We ran DFT (r2SCAN) on substitutional Os on the Al site (OsAl) in Mo3Al [#223] (chemical-potential range limited by precipitation of the pure elements or by vacancies forming spontaneously, without other compounds as competing phases) (remark: not checked against measurements) and found that its defect formation energy of dissolved Os, Mo-rich chemical potentials, bulk Os reference is 0.63 eV and its defect formation energy of dissolved Os, Al-rich chemical potentials, bulk Os reference is 1.65 eV.
We ran G0W0@ωB97X-D3(BJ)//ωB97X-D3(BJ) on gaseous InMe3(CO) (name: carbonyltrimethylindium) and found that its binding energy of occupied level 1, counted from the highest, with levels of like energy grouped is 9.1 eV.
When substitutional Mn on the La site (MnLa) in hexagonal lanthanum oxide (charge 0, spin 2, about C1 symmetry, nucleus: Mn with 4 O at 1.89 to 1.93 Å, part of the defect and with the most spin) is calculated with DD-PBE0 on HSE06 geometries (remark: transition-metal guests' couplings missed their lab check; the orbital term is left out, and may be large), the isotropic ⁵⁵Mn HFC a_iso is 3.69 MHz and the ⁵⁵Mn anisotropic hyperfine coupling b (A∥ = a + 2b) is 24.1 MHz.
When BAs (boron arsenide) [#216] (relaxed [100] tensile loading at a fixed hydrostatic pressure of −2 GPa, stress and strain measured from equilibrium at that pressure) is calculated with DFT (r2SCAN) (remark: not checked against measurements), the ideal tensile strength σ_ideal at the first Cauchy stress maximum is 49.4 GPa and the engineering tensile strain at peak stress is 32.5 %.
We ran HSE06 ΔSCF on r²SCAN+rVV10 geometries on a C atom (in C2H5Ga; bonded to 2 H, C and Ga) of the adsorbed product of the step O-H* + O-GaEt2* → (O)2GaEt* + C2H6 (earlier: GaEt3 binds at O-H and loses Et as C2H6) on OH-terminated β-Ga2O3(010) with 5.8 terminal and 5.8 bridging hydroxyls per nm² (0.73 nm⁻² coverage) (remark: not checked against measurements; the product may have lower forms) and found that its carbon 1s core-level binding energy shift relative to C with 2 H, C and Ga neighbours in gaseous triethylgallium is -0.88 eV.
We ran transition-state theory with Eckart tunneling on ωB97M-V//ωB97X-D3(BJ) on Ir(Me-amd)(CO)2 + H → Ir(CH3NC(CH3)NCH2)(CO)2 + H2 in the gas phase (Me-amd: N,N'-dimethylacetamidinate) (remark: not checked against measurements) and found that its log10 of the high-pressure-limit rate constant (cm³ molecule⁻¹ s⁻¹) at 100 °C is -12.8, its log10 of the high-pressure-limit rate constant (cm³ molecule⁻¹ s⁻¹) at 200 °C is -12.4, its log10 of the high-pressure-limit rate constant (cm³ molecule⁻¹ s⁻¹) at 300 °C is -12.1 and its log10 of the high-pressure-limit rate constant (cm³ molecule⁻¹ s⁻¹) at 400 °C is -11.8.
We ran RPBE at r²SCAN's lattice on a C–Al defect pair (CO–AlHf) in ordered Hf0.5Zr0.5O2 [#7] (polar orthorhombic phase, Hf and Zr in alternate (001) planes, charge +3, at a 3-fold site of O, C1 symmetry, local vibrational mode: the 2nd highest of 3, an asymmetric O-C-O stretch) (remark: its lab check passed, but had no case like this) and found that its harmonic vibrational frequency is 1254 1/cm.
When the reaction SiH4* → SiH3* + H* on Si-terminated tetragonal MoSi2(112) precovered with 16.9 F per nm² (1.24 nm² cell) is calculated with rev-vdW-DF2 (remark: the layer has a lower arrangement that the search missed; the surface itself rearranges; the layer rearranges into a higher form than its reference, and a lower one may exist; may include a further rebuilding of the surface), the dTS(Si-H), breaking bond is 2.05 Å, the TS imaginary mode frequency with a frozen slab (absolute value) is 727 1/cm, the Bader charge on the adsorbate in the transition state (net) is -0.12 e and the zero-point energy correction to the forward activation energy is -0.02 eV.
When the intermediate that forms as HCl cleaves the Y–O bond of an aqueous Y(OH)2(H2O)-OY(OH)2(H2O) cluster representing Y2O3 (3 further explicit waters, etchant at 1 mol/L, its parts already together, a path on which the metal first binds the new group; at this point: with the bond whole and a new group other than water on the metal) is calculated with ωB97M-V/SMD//B3LYP-D4, the Wiberg index of the Y–Cl bond just formed is 0.60.
When the dissociation of adsorbed CH3CH(CH3)OH into adsorbed CH3C(CH3)OH and H on Pt(111) is calculated with RPBE//rev-vdW-DF2 (remark: further bonds break past the saddle), the saddle-point energy with respect to the gaseous reactant is 0.67 eV.
When the aqueous conversion of [Mn(C6H4O2)2(H2O)]²⁻ (distorted trigonal bipyramidal, sextet, ligand bound by 4 phenolic O) to [Mn(C6H4O2)2]²⁻ (tetrahedral, sextet, ligand bound by 4 phenolic O) (balanced by liquid water; ligand, in any protonation state: catecholate) is calculated with r²SCAN-D4/SMD//B3LYP-D4 with no outer waters (remark: not checked against measurements), the ΔG° at 25 °C is -4.2 kJ mol⁻¹.
When anatase-type TiO2 with Ti-site co-doping by 3 P and 1 Li per 16 formula units (minimum-energy configuration among those examined, symmetry P1, at zero applied stress, ideal anatase axes ordered a ≤ b) is calculated with PBEsol on r²SCAN+rVV10 geometries (remark: this method missed its lab check), the aa component of the electronic dielectric tensor is 5.33, the b-axis optical permittivity is 5.18 and the high-frequency dielectric constant along c is 4.93.
We ran HSE06 on r²SCAN geometries on a Zn atom (bonded to 4 O at 1.94 to 2.03 Å) in a-InGaZnO (In:Ga:Zn = 1:3:6) (sample 5, generated by quenching, no defect introduced) (remark: such values missed their lab check; a learned potential made the glass) and found that its ⁶⁷Zn quadrupolar coupling constant C_Q is -22.1 MHz.
When the recoil ejection of Mo from the surface of N/Mo(100) at a coverage of 7.6 atoms/nm² (Mo kicked along the outward surface normal with 7.991 eV, bonded by 9 Mo-Mo and 4 Mo-N bonds, 0.35 Å beneath the topmost atom, 0.79 nm² supercell, T = 0 K, single trajectory) is calculated with r²SCAN molecular dynamics, the Mo kinetic energy perpendicular to the surface at 155.66 fs is 0.78 eV and the Mo kinetic energy perpendicular to the surface at 197.76 fs is 0.61 eV.
We ran DFT (LDA) on Zn-doped layered hexagonal BeO (8.33% of cation sites, layers held flat) (unstressed, disorder represented by a single Be44Zn4O48 quasirandom cell) (remark: not checked against measurements) and found that its energy above the wurtzite phase is 311.7 meV per formula unit.
We ran RPBE on rescaled rev-vdW-DF2 geometries on interstitial N in the subsurface of Al-terminated NiAl(100) (7 N* per cell, areal density 10.6 nm⁻², weakest-binding one moved to its minimum-energy site in the first 2.15 Å under the surface, other N* staying adsorbed) (remark: the same calculation in rev-vdW-DF2 missed its lab check on pure metals; metastable, as a structure with another adatom moved lies lower) and found that its energy relative to the adsorbed state N* is 2.90 eV.
When a Ti atom (in I3Ti; bonded to 3 I, and to 2 O of the surface) of reacted TiI4 (split into I3Ti (on O and Zr) and I (on Zr)) on clean (-111)-oriented monoclinic ZrO2 surface (0.75 nm⁻² coverage) is calculated with PBEsol ΔSCF on r²SCAN+rVV10 geometries (remark: its lab check passed, but had no case like this; its calibration, in a metal, may not carry over; other products may be lower; less sure, as electrons probably drifted into a level that the hole pulls down; less sure for a transition metal in a compound), the binding energy Eb of the titanium 2p3/2 level with respect to the vacuum level of the surface without adsorbates (calibrated to one measured line) is 461.78 eV.
We ran r²SCAN+rVV10 on an isolated Au atom adsorbed on graphene at +1.5% biaxial strain (remark: this method missed its lab check on barriers) and found that its adatom migration barrier for hopping in the most favorable direction is 0.030 eV.
We ran r²SCAN+rVV10//rev-vdW-DF2 on the reaction AlH3(N(CH3)3)* → AlH2(N(CH3)3)* + H* on Al-terminated RuAl(100) precovered with 2.5 Me-amd per nm² (1.61 nm² cell, Me-amd: N,N'-dimethylacetamidinate) (remark: the same calculation in rev-vdW-DF2 missed its lab check on clean surfaces' barriers; the clean surface's cell may differ in width) and found that its change in transition-state energy from the clean surface, with both energies relative to the gas is 0.44 eV.
When an In atom (with a share of the trapped electrons; neighbours O at 2.16, 2.17, 2.22 and 2.34 Å; nearest metal Zn at 2.80 Å; 1.85 Å from the defect) at an O vacancy holding one H (charge -1; as H on metal; the missing O was bonded to 2 In and 2 Zn; nearest metals In at 1.9 Å, Zn at 2.1 Å, Zn at 2.1 Å, In at 2.2 Å and Zn at 3.5 Å) in amorphous In-Zn-O with In:Zn = 1:2 is calculated with LAK on r²SCAN geometries (remark: such values missed their lab check, which had only other elements; a learned potential made the glass; it may ionize in a larger cell; metals trap two of the electrons, and in HSE06 such forms are almost never as stable as charge +1), the quadrupole coupling constant C_Q of ¹¹⁵In is 186 MHz and the EFG asymmetry parameter η is 0.71.
We ran DD-PBE0 on HSE06 geometries on a vacancy–S defect pair (VAl–SN) in AlN (aluminum nitride) (charge +1, spin 3/2, about Cs symmetry, nucleus: Al with 4 N at 1.87 to 1.88 Å, 1.88 Å from the atom with the most spin, mean of 2 alike) (remark: the ground state is unsure) and found that its e²qQ/h of ²⁷Al is -2.86 MHz and its integrated spin magnetization in the atom's Voronoi volume is 0.002 electrons.
We ran ωB97X-D3(BJ) on gaseous Te(NEt2)(OH) (name: (diethylamido)(hydroxo)tellurium) and found that its Te–N separation is 1.969 Å, its Te–O separation is 1.977 Å and its N-Te-O bond angle is 102 degrees.
When a Zn atom (bonded to 5 O; to 6 O without the defect; 2.71 Å from the defect) at interstitial H (charge -1; as a hydroxyl; nearest metals Ga at 2.3 Å, Ga at 2.4 Å, Ga at 2.4 Å, Zn at 2.7 Å and Ga at 3.1 Å) in amorphous Ga-Zn-O with Ga:Zn = 5:1 is calculated with DFT (r2SCAN) (remark: such values missed their lab check; a learned potential made the glass; metals trap two of the electrons; includes a lasting rearrangement of the glass), the ⁶⁷Zn quadrupolar coupling constant C_Q is -13.8 MHz and the EFG asymmetry parameter η is 0.64.
We ran DFT (r2SCAN) on substitutional Be on the Ta site (BeTa) in rock-salt tantalum carbide [#225] (remark: not checked against measurements) and found that its defect relaxation volume is -2.6 Å^3, its biaxial strain coefficient of the formation energy, (001) plane, tensile strain positive is 90 meV/% and its strain coefficient of the formation energy for uniaxial stress along [100], tension positive is 38 meV/%.
When a Si atom (bonded to 1 H at 1.59 Å and 3 Si at 2.33 to 2.34 Å; bonded to the added H; 7.4 Å into the Si from the interface) at interstitial H (charge +1; 9.0 Å into the Si from the interface) in a stack of (111)Si/SiO2 structure is calculated with HSE06 ΔSCF (remark: atoms' shifts narrowly missed their lab check; one small model of the interface; the frozen core made Si's shifts 12% too large in test molecules), the Si 2p BE shift vs. the same atom without the defect is 1.15 eV.
We ran r²SCAN on HSE06 geometries on a N–In defect pair (NO–InHf) in m-hafnium oxide (charge +3, spin 1/2, on the O site with 3 Hf at a mean 2.08 Å, about C1 symmetry, nucleus: O with 1 N at 1.34 Å, 2 Hf at 2.23 to 2.50 Å and 1 In at 2.25 Å, 1.34 Å from the atom with the most spin) and found that its ¹⁷O CQ is -11.3 MHz and its integrated spin magnetization in the atom's Voronoi volume is 0.169 electrons.
When the removal of one surface atom as Si(g) on initially bare Si(100), with buckled dimers (p(2×2)), after adsorbing 1.7 N per nm² (1.18 nm² cell) is calculated with rev-vdW-DF2//r²SCAN+rVV10 (remark: not checked against measurements; a rebuilt layer, which a real surface needn't reach; an upper bound), the E_removal (easiest site found, any ligands from the surface) is 5.15 eV.
We ran rev-vdW-DF2 on the band of the bend of OH bonded to Hf and Si (mixed with the Si-O stretch of OH bonded to Si; bend of OH bonded to Si; the higher in wavenumber of 2 such; 2 modes per cell) at the reacting site before the step Hf-O-H* + InMe3 → Hf-O-InMe2* + CH4 (earlier: HfCl4 binds at O-H and loses Cl as HCl, then H2O replaces the grafted group's Cl with OH, releasing HCl (three times)) on α-cristobalite SiO2(101) surface with 4.9 single silanol groups per nm² (cell covering 1.6 square nanometres) (remark: not checked against measurements) and found that its IR intensity per cell with the field normal to the surface is 16 km/mol.
When an O atom (bonded to 1 In, 1 Ga and 1 Zn; 3.15 Å from the defect) at an O vacancy holding one H (charge +1; as H on metal; the missing O was bonded to 1 In and 2 Ga; nearest metals Ga at 1.7 Å, In at 2.7 Å, Ga at 2.9 Å, Ga at 3.0 Å and Zn at 3.1 Å) in a-InGaZnO (In:Ga:Zn = 1:2:1) is calculated with LAK on r²SCAN geometries (remark: such values missed their lab check; a learned potential made the glass), the ¹⁷O C_Q is 4.93 MHz.
When a slab model of the monoclinic Hf0.5Zr0.5O2 (-111) surface (P21/c, free-standing, 6 cation layers) (Hf and Zr in alternate planes, with 2 H2O taken up on each face, doped with 1 Ge for Hf per 44 Å² cell, dopants in the second cation layer at the face with the higher vacuum level before doping) is calculated with one-shot HSE06 on r²SCAN+rVV10 orbitals and geometries (remark: not checked against measurements; sensitive to the arrangement of H; the k-mesh can miss a band edge), the ionisation energy at the face with the higher vacuum level before doping is 7.29 eV, the ionisation energy at the face with the lower vacuum level before doping is 7.23 eV, the χ, face with the higher vacuum level pre-doping is 2.09 eV, the EA at the face with the lower vacuum level prior to doping is 2.03 eV and the calculated band gap (counting any surface states) is 5.2 eV.
We ran DFT (r2SCAN) on monoclinic (P21/c) ZrO2 with Sc on 12.5% of the cation sites and compensating vacancies on 3.12% of the O sites (clamped to the polar phase's (001) plane at +2% biaxial strain, in its own lowest orientation, one quasi-random Zr28Sc4O62 cell) (remark: not checked against measurements; the polar phase is strongly distorted) and found that its film energy relative to the polar orthorhombic phase (Pca2_1) film is -75.8 meV per formula unit.
We ran hybrid DFT (HSE06) on a vacancy–Cl defect pair (VO–ClO) in cuprite (cuprous oxide) (energetically preferred configuration in each charge state) (remark: not checked against measurements) and found that its hydrostatic strain-induced shift in formation energy for charge state q = +1 at ΔV/V = -1.5%, with EF at the valence band maximum is 20 meV, its hydrostatic strain-induced shift in formation energy for charge state q = +1 at ΔV/V = +1.5%, with EF at the valence band maximum is -30 meV, its ΔEf at -2% biaxial strain in the (001) plane, lowest-energy defect orientation, q = +1, EF = E_VBM is 49 meV, its ΔEf at +2% biaxial strain in the (001) plane, lowest-energy defect orientation, q = +1, EF = E_VBM is 76 meV, its formation enthalpy change of the defect in charge state +1 with uniaxial loading along [110] to -1% strain, preferred orientation, Fermi energy at the valence-band edge is 19 meV and its formation enthalpy change of the defect in charge state +1 with uniaxial loading along [110] to +1% strain, preferred orientation, Fermi energy at the valence-band edge is 12 meV.